Computed values

formula & system & functional & remark & result \\
\hline
bare (001)-oriented monoclinic WO$_3$ surface & ordered monolayer of the thiol C11H25NS (R-SH → RS* + H*, R = 11-aminoundecyl, H* on a surface anion), 1.84 molecules per nm², 1 per cell & optB88-vdW on rev-vdW-DF2 geometries & not checked against measurements; protons moved, so the layer isn't quite the equation's product & reaction energy per molecule relative to the uncoated surface and gas-phase molecules (negative = favorable) -2.24 eV \\
bare (001) face of tetragonal W$_2$N adopting the β-Mo$_2$N structure & ordered monolayer of the amine C4H11N (R-NH2 → RNH2*, R = butyl), 3.64 molecules per nm², 2 per cell & BEEF-vdW on rev-vdW-DF2 geometries & not checked against measurements; the uncoated surface has a lower, rebuilt form & reaction energy per molecule relative to the uncoated surface and gas-phase molecules (negative = favorable) -1.18 eV \\
alpha-phase Al$_2$O$_3$ with a clean exposed (1$\bar{1}$02) plane & ordered monolayer of the amine C8H19N (R-NH2 → RNH2*, R = octyl), 4.11 molecules per nm², 1 per cell & rev-vdW-DF2 & not checked against measurements & reaction energy per molecule relative to the uncoated surface and gas-phase molecules (negative = favorable) -2.34 eV; reaction energy per unit area relative to the uncoated surface and gas-phase molecules (negative = favorable) -9.6 eV/nm² \\
pristine Pt(111) & ordered monolayer of the phosphonic acid C10H6F17O3P (R-PO(OH)2 → RPO3H* + ½ H2, R = 1H,1H,2H,2H-perfluorodecyl), 3 molecules per nm², 1 per cell & optB88-vdW on rev-vdW-DF2 geometries & not checked against measurements & reaction energy per molecule relative to the uncoated surface and gas-phase molecules (negative = favorable) -2.05 eV \\
pristine Au(111) & ordered monolayer of the alcohol C18H38O (R-OH → RO* + ½ H2, R = octadecyl), 5.49 molecules per nm², 2 per cell & BEEF-vdW on rev-vdW-DF2 geometries & not checked against measurements; without the herringbone reconstruction & reaction energy per molecule relative to the uncoated surface and gas-phase molecules (negative = favorable) 0.14 eV; WF of the uncoated surface 5.37 eV \\
pristine Co(0001) & ordered monolayer of the alcohol C12H26O (R-OH → RO* + ½ H2, R = dodecyl), 5.44 molecules per nm², 2 per cell & optB88-vdW on rev-vdW-DF2 geometries & not checked against measurements & reaction energy per molecule relative to the uncoated surface and gas-phase molecules (negative = favorable) -2.05 eV \\
bare WC(0001), ending in W & ordered monolayer of the thiol C8H18S (R-SH → RS* + ½ H2, R = octyl), 3.9 molecules per nm², 2 per cell & BEEF-vdW on rev-vdW-DF2 geometries & not checked against measurements & reaction energy per molecule relative to the uncoated surface and gas-phase molecules (negative = favorable) -2.61 eV; WF of the uncoated surface 5.11 eV \\
pristine (110) face of NiAl & ordered monolayer of the thiol C11H24OS (R-SH → RS* + ½ H2, R = 11-hydroxyundecyl), 4.33 molecules per nm², 1 per cell & r2SCAN+rVV10 on rev-vdW-DF2 geometries & not checked against measurements & reaction energy per molecule relative to the uncoated surface and gas-phase molecules (negative = favorable) -2.18 eV; WF of the uncoated surface 4.90 eV \\
Ge(111), with one H on each top Ge atom & ordered monolayer of the alkene C8H8 (Ge-H* + R-CH=CH2 → Ge-CH2CH2R*, R = phenyl), 4.81 molecules per nm², 2 per cell & r2SCAN+rVV10 on rev-vdW-DF2 geometries & not checked against measurements & reaction energy per molecule relative to the uncoated surface and gas-phase molecules (negative = favorable) -1.55 eV \\
pristine Pd(111) & ordered monolayer of the amine C6H7N (R-NH2 → RNH2*, R = phenyl), 4.36 molecules per nm², 2 per cell & optB88-vdW on rev-vdW-DF2 geometries & not checked against measurements; r2SCAN+rVV10's magnetism here may be an artefact; not every molecule is bonded to the surface & reaction energy per molecule relative to the uncoated surface and gas-phase molecules (negative = favorable) -1.26 eV \\
bare RuAl(110) & ordered monolayer of the carboxylic acid C13H23F3O2 (R-COOH → RCOO* + ½ H2, R = 12,12,12-trifluorododecyl), 3.99 molecules per nm², 1 per cell & rev-vdW-DF2 & not checked against measurements; r2SCAN+rVV10's magnetism here may be an artefact & reaction energy per molecule relative to the uncoated surface and gas-phase molecules (negative = favorable) -2.29 eV; reaction energy per unit area relative to the uncoated surface and gas-phase molecules (negative = favorable) -9.1 eV/nm²; WF of the uncoated surface 4.97 eV \\
pristine (10$\bar{1}$0) face of AlN & ordered monolayer of the phosphonic acid C11H26NO3P (R-PO(OH)2 → RPO3H* + H*, R = 11-aminoundecyl, H* on a surface anion), 3.24 molecules per nm², 1 per cell & r2SCAN+rVV10 on rev-vdW-DF2 geometries & not checked against measurements; protons moved, so the layer isn't quite the equation's product & reaction energy per molecule relative to the uncoated surface and gas-phase molecules (negative = favorable) -7.78 eV \\
pristine Mo(110) & ordered monolayer of the sulfonic acid C6H6O3S (R-SO3H → RSO3* + ½ H2, R = phenyl), 4.77 molecules per nm², 2 per cell & optB88-vdW on rev-vdW-DF2 geometries & not checked against measurements & reaction energy per molecule relative to the uncoated surface and gas-phase molecules (negative = favorable) -3.15 eV \\
pristine Rh(111) & ordered monolayer of the phosphonic acid C4H11O3P (R-PO(OH)2 → RPO3* + H2, R = butyl), 4.02 molecules per nm², 1 per cell & r2SCAN+rVV10 on rev-vdW-DF2 geometries & not checked against measurements & reaction energy per molecule relative to the uncoated surface and gas-phase molecules (negative = favorable) -1.32 eV; WF of the uncoated surface 5.25 eV \\
bare monoclinic HfO2(-111) & ordered monolayer of the carboxylic acid C12H25NO2 (R-COOH → RCOO* + H*, R = 11-aminoundecyl, H* on a surface anion), 2.29 molecules per nm², 1 per cell & optB88-vdW on rev-vdW-DF2 geometries & not checked against measurements & reaction energy per molecule relative to the uncoated surface and gas-phase molecules (negative = favorable) -3.85 eV \\
bare TiO$_2$(110) in the rutile structure & ordered monolayer of the thiol C11H24S (R-SH → RS* + H*, R = undecyl, H* on a surface anion), 5.23 molecules per nm², 2 per cell & r2SCAN+rVV10 on rev-vdW-DF2 geometries & not checked against measurements; sensitive to the slab's thickness; not every molecule is bonded to the surface; protons moved, so the layer isn't quite the equation's product & reaction energy per molecule relative to the uncoated surface and gas-phase molecules (negative = favorable) -1.54 eV \\
bare wurtzite ZnO(10-10) & ordered monolayer of the carboxylic acid C5H10O2 (R-COOH → RCOO* + H*, R = butyl, H* on a surface anion), 4.47 molecules per nm², 3 per cell & r2SCAN+rVV10 on rev-vdW-DF2 geometries & not checked against measurements & reaction energy per molecule relative to the uncoated surface and gas-phase molecules (negative = favorable) -2.39 eV \\
diamond(111) surface whose top C atoms each carry one H & ordered monolayer of the alkyne C6H10 (C-H* + R-C≡CH → C-CH=CHR*, R = butyl), 4.56 molecules per nm², 1 per cell & BEEF-vdW on rev-vdW-DF2 geometries & not checked against measurements & reaction energy per molecule relative to the uncoated surface and gas-phase molecules (negative = favorable) -1.16 eV \\
pristine (100) face of TiN & ordered monolayer of the thiol C7H8S (R-SH → RS* + ½ H2, R = benzyl), 3.74 molecules per nm², 1 per cell & optB88-vdW on rev-vdW-DF2 geometries & not checked against measurements & reaction energy per molecule relative to the uncoated surface and gas-phase molecules (negative = favorable) -1.80 eV \\
pristine Ta(110) & ordered monolayer of the sulfonic acid C6H6O3S (R-SO3H → RSO3* + ½ H2, R = phenyl), 5.21 molecules per nm², 2 per cell & rev-vdW-DF2 & not checked against measurements; a packing with broken molecules is lower, so the layer may not last & reaction energy per molecule relative to the uncoated surface and gas-phase molecules (negative = favorable) -2.35 eV; reaction energy per unit area relative to the uncoated surface and gas-phase molecules (negative = favorable) -12.3 eV/nm² \\
bare rutile SnO2(110) & ordered monolayer of the phosphonic acid C2H7O3P (R-PO(OH)2 → RPO3H* + H*, R = ethyl, H* on a surface anion), 2.33 molecules per nm², 1 per cell & rev-vdW-DF2 & not checked against measurements; sensitive to the slab's thickness; protons moved, so the layer isn't quite the equation's product & reaction energy per molecule relative to the uncoated surface and gas-phase molecules (negative = favorable) -3.84 eV; reaction energy per unit area relative to the uncoated surface and gas-phase molecules (negative = favorable) -8.9 eV/nm² \\
pristine Al(111) & ordered monolayer of the phosphonic acid C12H27O3P (R-PO(OH)2 → RPO3* + H2, R = dodecyl), 4.84 molecules per nm², 1 per cell & r2SCAN+rVV10 on rev-vdW-DF2 geometries & not checked against measurements; a thicker slab binds a little more weakly; the molecules pull a cation off the surface, and may etch it & reaction energy per molecule relative to the uncoated surface and gas-phase molecules (negative = favorable) -4.97 eV \\
pristine (110) face of RuO$_2$ & ordered monolayer of the thiol C12H26S (R-SH → RS* + H*, R = dodecyl, H* on a surface anion), 3.4 molecules per nm², 2 per cell & BEEF-vdW on rev-vdW-DF2 geometries & not checked against measurements; r2SCAN+rVV10's magnetism here may be an artefact; without spin, though the layer may be magnetic & reaction energy per molecule relative to the uncoated surface and gas-phase molecules (negative = favorable) -2.34 eV \\
bare hexagonal La$_2$O$_3$(0001) & ordered monolayer of the thiol C8H18S (R-SH → RS* + H*, R = octyl, H* on a surface anion), 2.99 molecules per nm², 2 per cell & optB88-vdW on rev-vdW-DF2 geometries & not checked against measurements; includes a rearrangement of the surface & reaction energy per molecule relative to the uncoated surface and gas-phase molecules (negative = favorable) -1.88 eV \\